Simulation summary

## Fr3MnO4 (space group Imm2), N substituting for O (6-fold site), 1 in 16
N12 results
total magnetization of the cell: 7 Bohr magnetons
highest spin moment of any atom: 1.507 Bohr magnetons

## beta-B3Si, Fe substituting for B (Fe_B) (site 2 of 4), 1 in 48
vdW-DF2 results
total magnetization of the cell: 1 Bohr magnetons
highest spin moment of any atom: 0.833 Bohr magnetons

## orthorhombic Ta2O5 (space group Pmmn), Al substituting for Ta (Al_Ta), 25% Al
PBEsol results
remark: doubtful: the moment doesn't fit the electron count, so bands are partly filled on this k-mesh
total magnetization of the cell: 1.738 Bohr magnetons
highest spin moment of any atom: 0.902 Bohr magnetons

## pyrite-type SiN2, Ag substituting for Si (Ag_Si), 1 in 16
LDA results
total magnetization of the cell: 1 Bohr magnetons
highest spin moment of any atom: 0.241 Bohr magnetons

## CsNiF3 (space group R3m), neutral Ni vacancy (site 2 of 2), 30-atom cell
PBEsol results
remark: doubtful: the moment doesn't fit the electron count, so bands are partly filled on this k-mesh
total magnetization of the cell: 3.723 Bohr magnetons
highest spin moment of any atom: 1.895 Bohr magnetons

## trigonal AlAgS2 (space group P3m1), Sn substituting for S (Sn_S) (4-fold site), 1 in 18
PBEsol+SOC results
total magnetization of the cell: 0.005 Bohr magnetons
highest spin moment of any atom: 0.000 Bohr magnetons

## monoclinic Cd3Mg3S4Te2 (space group Pm), neutral vacant Mg site (Va_Mg) (site 1 of 3), 24-atom cell
optB88-vdW results
remark: doubtful: the moment doesn't fit the electron count, so bands are partly filled on this k-mesh
total magnetization of the cell: 1.109 Bohr magnetons
highest spin moment of any atom: 0.286 Bohr magnetons

## hexagonal CuNi4La (space group P-6m2), Ag substituting for Cu (Ag_Cu), 1 in 6
r2SCAN results
remark: doubtful: two programs disagree under PBEsol
total magnetization of the cell: 6.39 Bohr magnetons

## Al2ZnO4 spinel, P substituting for Zn (P_Zn), 1 in 8
mTASK results
total magnetization of the cell: 0.995 Bohr magnetons
highest spin moment of any atom: 0.411 Bohr magnetons

## tetragonal PH4Br (space group P4/nmm), neutral vacant H site (Va_H), 48-atom cell
SCAN+rVV10 results
total magnetization of the cell: 1 Bohr magnetons
highest spin moment of any atom: 0.315 Bohr magnetons

## S (space group P3221), Ag substituting for S, 1 in 54
r²SCAN+rVV10 results
total magnetization of the cell: 1 Bohr magnetons
highest spin moment of any atom: 0.150 Bohr magnetons

## Al8AsSb7 (space group P3m1), Ge substituting for Al (site 6 of 8), 1 in 32
N12 results
remark: doubtful: the moment doesn't fit the electron count, so bands are partly filled on this k-mesh
total magnetization of the cell: 0.554 Bohr magnetons
highest spin moment of any atom: 0.070 Bohr magnetons